Simulation summary

hexagonal Sc4GeN3 (P63/mmc, hexagonal) by r2SCAN -> E_f -1.83 eV per atom
BaTiTeO6 (P-31c) by r2SCAN -> E_f -2.45 eV per atom
tetragonal K4Na4W7MoO24 (P4mm, tetragonal) by r2SCAN+rVV10 -> E_f -2.35 eV per atom
α-Ag3VO4 by r2SCAN -> E_f -1.26 eV per atom
trigonal Ta3Cr8Al (P3m1, trigonal) by r2SCAN -> E_f 0.07 eV per atom
rhombohedral Rh10GeAs4 (R-3m, rhombohedral) by r2SCAN -> E_f -0.51 eV per atom
tetragonal Pt5SnP (P4/mmm, tetragonal) by r2SCAN -> E_f -0.41 eV per atom
orthorhombic BaRhSb2 (Cmcm, orthorhombic) by PBEsol -> E_f -0.80 eV per atom